DFT results

trigonal Al₄As₅In₂Sb in No. 156; PBEsol; elastic constant C33: 129.2 GPa; elastic constant C44: 25.88 GPa; Poisson's ratio (Hill average): 0.284; Vickers hardness (empirical estimate): 4.798 GPa; longitudinal speed of sound in a polycrystal: 4.827 km/s; transverse speed of sound in a polycrystal: 2.653 km/s
rhombohedral ordered AuAl₀.₅Ga₀.₅O₂ in No. 166, in the Ag₂AlGaO₄ lattice; HSE06; elastic constant C33: 488.9 GPa; elastic constant C44: 34.41 GPa; Poisson's ratio (Hill average): 0.329; longitudinal speed of sound in a polycrystal: 5.315 km/s; transverse speed of sound in a polycrystal: 2.681 km/s; elastic Debye temperature: 396.1 K